Simulation summary

PBEsol run on LaGa2 (P6/mmm), -3.6% biaxial strain in the (11-20) plane, other dimensions held (remark: without LO-TO splitting) finished: highest-frequency Γ mode without LO–TO splitting = 276 cm-1